Calculated properties

According to r2SCAN meta-GGA, P at a (11-24)[1-100] STGB in hcp Ru (interstitial, 1.55 solute atoms/nm²) has a minimum P–Ru separation of 2.24 Å, a Bader charge of the P solute of -0.22 e and a change in grain boundary normal expansion with respect to the clean boundary of 0.13 Å.